Simulation summary

When Ag2Au (space group I4/mmm, no. 139) (under biaxial strain of +2% in the (001) plane) is calculated with DFT (r2SCAN), the electronic density of states near the Fermi level (within about 0.2 eV) is 0.258 states/eV per atom, the Fermi-surface average of v_F is 12.43 10⁵ m/s, the E_strain is 2.306 meV per atom and the ⟨σ_∥⟩ (tension positive) is 0.943 GPa.

When AgGa2Y3 (space group P4/mmm, no. 123) is calculated with DFT-PBEsol, the electronic density of states near the Fermi level (within about 0.2 eV) is 0.685 states/eV per atom, the polycrystalline shear modulus in the Voigt-Reuss-Hill approximation is 31.73 GPa, the E_VRH is 83.12 GPa, the elastic constant C11 is 103.1 GPa, the elastic constant C12 is 45.76 GPa and the elastic constant C13 is 66.88 GPa.

We ran DFT-PBEsol on InAl4N3As2 (space group I-4m2) and found that its electronic density of states near the Fermi level (within about 0.2 eV) is 0.102 states/eV per atom, its polycrystalline shear modulus in the Voigt-Reuss-Hill approximation is 43.29 GPa, its E_VRH is 116.0 GPa, its elastic constant C11 is 188.8 GPa, its elastic constant C12 is 95.86 GPa and its elastic constant C13 is 99.29 GPa.

When Ba4Zn (space group I4/mmm, no. 139) is calculated with AM05, the electronic density of states near the Fermi level (within about 0.2 eV) is 1.252 states/eV per atom.

When Lu2NiZn (space group Amm2, no. 38) is calculated with WC, the electronic density of states near the Fermi level (within about 0.2 eV) is 0.772 states/eV per atom and the Fermi-surface average of v_F is 3.258 10⁵ m/s.

We ran DFT (LDA) on SnGe2Si2 (space group R3m) and found that its electronic density of states near the Fermi level (within about 0.2 eV) is 0.034 states/eV per atom.

We ran HISS on AuCu4Li5 (space group Cmmm, no. 65) and found that its electronic density of states near the Fermi level (within about 0.2 eV) is 0.248 states/eV per atom.

When CuRh2Ta (space group Fm-3m, no. 225) is calculated with r2SCAN-L, the electronic density of states near the Fermi level (within about 0.2 eV) is 0.273 states/eV per atom and the Fermi-surface average of v_F is 4.550 10⁵ m/s.